DFT results

RbAgHgBr5 (C2/c, monoclinic) | r²SCAN+rVV10 | minimum Hg–Br interatomic distance 2.60 Å | minimum Ag–Br interatomic distance 2.61 Å | minimum Rb–Br interatomic distance 3.41 Å
Mn2FeRh (I-4m2, tetragonal) | r²SCAN | minimum Mn–Fe interatomic distance 2.66 Å | nearest-neighbour spacing d(Mn–Mn) 2.66 Å | minimum Mn–Rh interatomic distance 2.66 Å
MgPd2Al2 (P-3m1, trigonal) | r²SCAN | minimum Pd–Al interatomic distance 2.49 Å | minimum Mg–Pd interatomic distance 2.64 Å
Ra2EuWO6 (Fm-3m, cubic) | r²SCAN | minimum W–O interatomic distance 1.94 Å | minimum Eu–O interatomic distance 2.37 Å | minimum Ra–O interatomic distance 3.06 Å
C14H11AgN6O3 (P-1, triclinic) | r²SCAN+rVV10 | minimum N–H interatomic distance 1.01 Å | minimum C–H interatomic distance 1.08 Å | minimum O–N interatomic distance 1.25 Å | minimum C–N interatomic distance 1.33 Å | minimum Ag–N interatomic distance 2.22 Å
Ba5ZrN4F2 (Amm2, orthorhombic) | r²SCAN | minimum Zr–N interatomic distance 2.10 Å | minimum Ba–N interatomic distance 2.55 Å | minimum Ba–F interatomic distance 2.71 Å
Co2Ni2Rh (C2/m, monoclinic) | r²SCAN | nearest-neighbour spacing d(Co–Co) 2.45 Å | nearest-neighbour spacing d(Ni–Ni) 2.47 Å | minimum Co–Rh interatomic distance 2.52 Å
CaLaCo4 (R3m, rhombohedral) | r²SCAN | nearest-neighbour spacing d(Co–Co) 2.49 Å | minimum Ca–Co interatomic distance 2.96 Å | minimum La–Co interatomic distance 2.96 Å
C20H25NO4 (P1) | r²SCAN+rVV10 | minimum C–H interatomic distance 1.08 Å | minimum C–O interatomic distance 1.21 Å | nearest-neighbour spacing d(C–C) 1.35 Å | minimum C–N interatomic distance 1.36 Å
Ca4P2Se (Fd-3m, cubic) | r²SCAN+rVV10 | minimum Ca–P interatomic distance 2.84 Å | minimum Ca–Se interatomic distance 2.90 Å
BaV2O5 (Pmmn) | r²SCAN+U | minimum V–O interatomic distance 1.65 Å | minimum Ba–O interatomic distance 2.65 Å
LaLuCu2O2S2 (P4mm, tetragonal) | r²SCAN | minimum Lu–O interatomic distance 2.19 Å | minimum Cu–S interatomic distance 2.36 Å | minimum La–O interatomic distance 2.36 Å
Au2SiTe3 (Cc, monoclinic) | r²SCAN+rVV10 | minimum Si–Te interatomic distance 2.50 Å | minimum Au–Te interatomic distance 2.64 Å
Fr2RbLaF6 (Fm-3m, cubic) | r²SCAN | minimum La–F interatomic distance 2.31 Å | minimum Rb–F interatomic distance 2.68 Å | minimum Fr–F interatomic distance 3.53 Å
Na2Fe(CO3)(SO4) (P21/m) | r²SCAN+U | minimum C–O interatomic distance 1.25 Å | minimum S–O interatomic distance 1.47 Å | minimum Fe–O interatomic distance 2.02 Å | minimum Na–O interatomic distance 2.24 Å
LaCuAgZn3 (P-6m2) | r²SCAN | nearest-neighbour spacing d(Zn–Zn) 2.60 Å | minimum Cu–Zn interatomic distance 2.63 Å | minimum Ag–Zn interatomic distance 2.69 Å | minimum La–Cu interatomic distance 3.10 Å